| Crystal | System | Functional | Minimum Zr–Te interatomic distance in charge state 0 [Å] | off-center distance of the Zr dopant, charge state 0 [Å] | Minimum Zr–Te interatomic distance in charge state -1 [Å] | off-center distance of the Zr dopant, charge state -1 [Å] |
|---|---|---|---|---|---|---|
| alpha-MoTe2 | Zr_Mo | r²SCAN+rVV10 | 2.81 | 0.02 | 2.82 | 0.03 |